Relaxed structures from a DFT study of a recoiling O atom in InGaZnO4; layered, Ga/Zn-ordered structure, axes b < a < c, bonded to 2 Ga and 2 Zn, 182-atom cell at 0 K, 44° from pointing at a bonded neighbour, on a line that passes 0.7 Å from the Ga atom 3.9 Å ahead

They can include metastable forms, forms that only their symmetry keeps from distorting, and reference structures, such as a clean host or a free molecule. Many lattices were held, and may come from another functional. Learned potentials proposed many of the starting structures, and made any amorphous part.

A supercell after a recoil (26 Ga, 26 In, 104 O and 26 Zn atoms), relaxed in r2SCAN:
182
Lattice="-9.5233 -3.3002 -8.601 7.7656 -6.6004 -8.5974 3.7603 -9.9006 8.5998" pbc="T T T"
Zn -0.807 -9.973 -15.933
O -3.758 -8.281 -14.092
O -0.84 -10.001 -13.947
In -2.789 -9.955 -13.08
In 0.139 -8.278 -13.078
In 0.148 -11.588 -12.781
O 1.155 -13.346 -11.995
O 1.129 -9.808 -11.987
O -1.837 -8.308 -11.963
O -4.641 -6.655 -11.915
O -1.892 -11.552 -11.809
O 3.966 -8.281 -11.795
O 0.625 -11.576 -10.2
Ga -1.856 -8.315 -10.129
Zn 1.209 -13.431 -10.008
Ga -2.138 -11.56 -9.953
Zn 1.162 -9.715 -9.974
Zn 1.052 -16.571 -9.935
Ga 3.945 -11.581 -9.854
Ga 3.962 -8.257 -9.851
Zn 1.009 -6.659 -9.919
Zn -4.689 -6.629 -9.921
Ga -7.572 -5.012 -9.837
O 3.077 -9.904 -9.654
O 2.993 -6.639 -9.667
O 0.034 -14.897 -9.555
O 3.107 -13.263 -9.624
O -2.791 -9.842 -9.564
O -2.696 -6.741 -9.585
O -5.711 -5.004 -9.559
O -0.113 -8.295 -9.522
O 5.81 -8.284 -9.531
O -0.451 -11.64 -9.245
O 3.979 -14.883 -7.684
O 3.941 -11.568 -7.683
O 3.937 -8.283 -7.695
O -1.811 -5.079 -7.696
O -7.542 -5.012 -7.718
O 0.946 -16.527 -7.593
O 0.948 -13.205 -7.603
O -4.767 -9.937 -7.602
O 0.899 -9.93 -7.625
O 6.733 -9.943 -7.58
O -4.737 -6.654 -7.588
O 0.909 -6.701 -7.597
O 6.722 -6.641 -7.56
Zn 2.943 -16.529 -7.369
Ga 0.036 -14.858 -7.413
Ga 5.804 -11.592 -7.4
O -1.921 -11.533 -7.438
Ga -5.694 -8.292 -7.403
Ga 5.793 -8.3 -7.413
Ga -5.691 -5.015 -7.377
Ga 0.046 -5.023 -7.37
Zn -2.866 -13.227 -7.288
Zn 2.923 -13.228 -7.319
Ga -0.031 -11.575 -7.292
Zn 2.879 -9.929 -7.313
Zn -2.75 -9.765 -7.289
Ga -0.147 -8.322 -7.349
Zn -2.696 -6.856 -7.344
Zn 2.89 -6.659 -7.314
O 0.019 -14.868 -5.464
O 5.802 -11.606 -5.454
O -5.702 -8.325 -5.477
O 5.773 -8.317 -5.473
O 2.894 -16.517 -5.379
O 5.814 -14.896 -5.428
O 0.066 -11.597 -5.386
O 0.025 -8.311 -5.398
O -2.821 -6.676 -5.351
O -5.718 -4.994 -5.44
O 0.043 -5.005 -5.434
O -2.886 -13.274 -5.295
O 2.881 -13.261 -5.319
O -2.863 -9.895 -5.303
O 2.873 -9.946 -5.323
O 8.66 -9.899 -5.292
O 2.886 -6.643 -5.324
O -2.847 -3.355 -5.33
In 0.972 -16.524 -4.428
In -1.898 -11.597 -4.359
In 6.744 -9.954 -4.353
In -4.738 -6.66 -4.394
In -4.748 -3.334 -4.356
In 6.759 -16.539 -4.296
In -1.897 -14.9 -4.289
In 3.873 -14.898 -4.313
In 0.993 -13.259 -4.285
In 6.755 -13.239 -4.304
In 3.866 -11.601 -4.342
In -4.767 -9.943 -4.313
In 0.995 -9.95 -4.271
In 3.863 -8.297 -4.323
In 0.989 -6.651 -4.31
In -1.888 -5.005 -4.31
In 3.866 -4.994 -4.315
In 0.989 -3.35 -4.312
In -1.88 -8.299 -4.238
O 4.827 -16.567 -3.321
O -0.915 -13.246 -3.306
O 4.847 -13.243 -3.316
O -0.913 -9.977 -3.287
O -6.677 -9.949 -3.316
O 4.845 -9.95 -3.329
O -0.903 -6.633 -3.281
O 4.882 -6.643 -3.332
O -0.914 -3.349 -3.308
O 1.928 -14.949 -3.183
O 7.707 -14.885 -3.181
O -3.814 -11.594 -3.185
O 1.954 -11.614 -3.174
O 7.703 -11.569 -3.186
O -3.819 -8.295 -3.182
O 1.951 -8.292 -3.177
O -3.828 -4.999 -3.204
O 1.945 -4.999 -3.188
Zn -0.943 -13.252 -1.325
Zn 4.814 -13.241 -1.33
Zn -0.923 -9.959 -1.311
Zn 4.723 -9.969 -1.342
Zn -0.936 -6.644 -1.29
Zn 4.748 -6.602 -1.346
Zn -0.952 -3.344 -1.327
Ga 1.952 -14.935 -1.235
Ga 7.677 -14.881 -1.24
Ga -3.811 -11.605 -1.248
Ga 1.934 -11.626 -1.235
Ga 7.691 -11.563 -1.243
Ga -3.774 -8.307 -1.247
Ga 1.948 -8.301 -1.237
Ga 1.931 -4.982 -1.245
O 6.779 -13.221 -1.055
O 3.802 -14.895 -0.953
O -4.732 -13.251 -1.036
O 1.031 -13.288 -1.043
O 1.05 -9.96 -1.044
O -4.731 -9.948 -1.033
O 6.68 -9.94 -1.021
O -1.933 -8.307 -0.958
O 3.805 -8.278 -0.957
O 1.04 -6.643 -1.029
O 1.012 -3.349 -1.046
O 9.545 -14.904 -0.934
O -1.959 -11.604 -0.929
O 3.78 -11.62 -0.929
O -1.968 -4.989 -0.939
O 3.782 -4.961 -0.95
O 7.676 -14.898 0.886
O -3.802 -11.603 0.926
O 1.934 -11.635 0.92
O 7.698 -11.567 0.881
O 1.974 -8.301 0.911
O 1.962 -4.979 0.925
O -1.027 -13.262 1.005
O 4.71 -13.263 1.028
O 4.685 -9.958 1.028
O -1.011 -9.935 0.99
O -1.033 -6.643 1.005
Ga 9.543 -14.884 1.173
Ga -1.93 -11.593 1.176
Ga 3.788 -11.613 1.235
Ga -1.938 -8.298 1.231
Ga 3.831 -8.281 1.234
Zn 0.944 -13.318 1.288
Zn 6.688 -13.228 1.289
Zn 0.961 -9.957 1.304
Zn 0.953 -6.645 1.27
Zn 0.942 -3.328 1.316
O -1.91 -11.562 3.107
O 3.798 -11.601 3.173
O 3.811 -8.292 3.17
O 6.657 -13.242 3.28
O 0.9 -9.937 3.284
O 0.883 -6.649 3.266
In 1.872 -5.006 4.224
In 1.875 -11.595 4.282
In 4.749 -9.949 4.304
In 1.875 -8.294 4.282
O 2.85 -9.943 5.3
O 5.697 -11.61 5.426
Zn 2.822 -9.946 7.281
